Calculated properties

vdW-DF-cx predicts that Nb6IrPt in Pm-3 has a density of states N(E) averaged over approximately EF ± 0.4 eV of 0.910 states/eV per atom.
DFT-PBEsol predicts that YCd2SbO6 in R3, #146 has a θD from elastic constants of 439.5 K.
MACE-MPA-0+D3(BJ) (machine-learned potential) gives sodium lithium cadmium oxide (NaLiCdO2) in C2/m, #12 a heat of formation of -1.53 eV/atom.
DFT-HSE06 predicts that Y2Ni4SnSi3 in Amm2 has a heat of formation of -0.79 eV/atom.
DFT-HSE06 predicts that ordered Rb0.5K0.5O in C2/c, #15 (uniaxially strained by +0.75% along [001]) has a lowest zone-centre optic mode frequency (negative when imaginary) of 62.54 cm-1.
r2SCAN+SOC gives barium scandium copper sulfide (BaScCuS3) in Cmcm, #63 (remark: doubtful: it includes the strain energy of another functional's geometry) a heat of formation of -1.92 eV/atom.
DFT-PBEsol gives lanthanum silver selenide (LaAgSe2) in P2/m, #10 a directionally averaged hole effective mass (harmonic mean) of 0.452 m_e, a Voigt–Reuss–Hill shear modulus of 16.52 GPa, a Young's modulus E in the Hill approximation of 44.49 GPa, a Voigt-Reuss-Hill Poisson ratio ν_VRH of 0.347 and an aggregate compressional wave velocity VP of 3.396 km s⁻¹.
DFT-HSE06 gives Ra3Sr2CaSe3Te3 in Cm, #8 (remark: doubtful: it includes the strain energy of another functional's geometry) a mixing enthalpy with respect to R3m RaSrSeTe and R3m RaCaSeTe of 3.371 meV per atom.
HSE03 gives intermetallic AgGa2Al5 in Fmmm, #69 a density of states N(E) averaged over approximately EF ± 0.2 eV of 0.307 states/eV per atom.
DFT-PBEsol gives intermetallic MgNb2Ti in P4/mmm, #123 a lowest zone-centre optic mode frequency (negative when imaginary) of 86.92 cm-1.
DFT-r2SCAN gives CsGaSbH in P3m1, #156 a heat of formation of -0.43 eV/atom.
DFT-r2SCAN predicts that yttrium hafnium antimonide (YHfSb) in I4/mmm, #139 has a volume per atom of 25.0 Å³/atom.
PBEsol on HSE06 bands+SOC predicts that ordered Sc0.5Al0.5N in R-3m, #166 (remark: doubtful) has a 300 K hole mobility μp, avg. over crystal directions of 367.0 cm²/(V s), a μh in the basal plane at 300 K of 217.6 cm²/(V s), an out-of-plane (c-axis) hole mobility at 300 K of 665.8 cm²/(V s), a hole mobility at 300 K averaged over directions in the strained plane of 217.6 cm²/(V s) and a hole mobility μ⊥ at 300 K (perpendicular to the strain plane) of 665.8 cm²/(V s).
RPA@r2SCAN predicts that BaPtTeO6 in P312 has a heat of formation of -1.55 eV/atom.
DFT-r2SCAN gives Nb2BAs in P63/mmc, #194 a heat of formation of -0.80 eV/atom.
DFT-r2SCAN predicts that KSePTe in Cc, #9 has a volume per atom of 37.3 Å³/atom.
DFT-r2SCAN gives SrScS2Cl in C2/m, #12 a ρ of 2.924 g/cm³, a ⟨dNN⟩ of 2.654 angstrom, a cell length a of 13.64 angstrom, a lattice constant b of 3.834 angstrom, a c-axis lattice parameter of 10.08 angstrom and a ∠(a, c) of the conventional cell of 91.08 °.
SCAN gives AlB4P4Sb in Imm2 (remark: doubtful: it includes the strain energy of another functional's geometry) a heat of formation of -0.17 eV/atom.
DFT-r2SCAN predicts that CdSnSiO5 in C2/c, #15 (uniaxially strained by -2.4% along [001], zero transverse strain) has a ⟨dNN⟩ of 1.776 angstrom, a shortest Cd–neighbor distance in the first coordination shell of 2.130 angstrom and a longest Cd–neighbour distance in the first coordination sphere of 2.452 angstrom.
MS1 gives fluorite-type platinum dialuminide a density of states N(E) averaged over approximately EF ± 0.2 eV of 0.385 states/eV per atom and a ⟨vF⟩ of 10.18 10⁵ m/s.
DFT-PBEsol predicts that InAl5PAs5 in Pmm2, #25 (pressure: 2 GPa) (remark: without LO-TO splitting) has a highest Γ-point phonon frequency of 421 cm-1.
DFT-r2SCAN predicts that Cd2MgS2Te in P3m1, #156 has a lowest zone-centre optic mode frequency (negative when imaginary) of 32.83 cm-1.
DFT-r2SCAN gives Al7PAs6 in R3m, #160 (remark: without LO-TO splitting) a highest Γ-point phonon frequency of 448 cm-1.
DFT-r2SCAN gives B2 AuMg in Pm-3m, #221 (remark: without LO-TO splitting) a highest Γ-point phonon frequency of 200 cm-1.
DFT (LDA) gives In2GaAs3 in Imm2 a heat of formation of -0.23 eV/atom.
SevenNet-l3i5 (machine-learned potential) predicts that intermetallic SrLaZn2Ga2 in P-3m1, #164 has a volume per atom of 24.6 Å³/atom.
MACE-MPA-0 (machine-learned potential) predicts that rubidium actinium bismuth sulfide (Rb2AcBiS4) in P2/m, #10 has a volume per atom of 31.4 Å³/atom.
DFT (LDA) predicts that magnesium gallium tin nitride (MgGa2SnN4) in I-42m, #121 has a heat of formation of -0.67 eV/atom.
DFT-PBEsol gives XA-type Mn2FeAl (lattice parameters set to Mn2FeGa values) (remark: doubtful) a computed bandgap energy of 0.00 eV.
rev-vdW-DF2 gives Zr3Ti3CoSe2 in P-62m a volume per atom of 17.1 Å³/atom.
DFT-HSE06 predicts that Sr2ZnO2ClBr in I4mm, #107 has a computed bandgap energy of 3.22 eV.
DFT-PBEsol predicts that Cd2HgBe2S5 in R3m has a volume per atom of 20.3 Å³/atom.